DFT results

Rh1 Ti4 (space group I4/mmm) was studied in DFT-PBE, where its calculated band gap Eg equals 0.00 eV.